Simulation summary

CuInSTe [I2$_1$2$_1$2$_1$] / TPSSh / computed band gap: 0.54 eV
CaMg$_2$Ag$_3$ [P4/mmm] / HSE / lowest optical phonon at the zone centre (negative if imaginary): 66.69 cm⁻¹
MgCdZn2Te4 [P-42m] / HISS / computed band gap: 2.50 eV
NbIr$_2$Cu [P4/mmm] / r²SCAN (remark: without LO-TO splitting) / highest zone-center phonon: 206 cm-1
Ca3Cu2Zn2P4 [P-3m1], -3% uniaxial strain along [0001] / HSE / computed smallest direct gap: 1.003 eV
PdSb$_2$ [Pnnm], uniaxial strain ∥ [010]: +2.4% / GGA-PBEsol (remark: without LO-TO splitting) / highest zone-center phonon: 197 cm-1
Co2PtPd [P4/mmm] / PBEsol+DMFT / computed band gap: 0.00 eV
Mg2YNi2 [I4/mmm] / GGA-PBEsol / lowest optical phonon at the zone centre (negative if imaginary): 107.4 cm⁻¹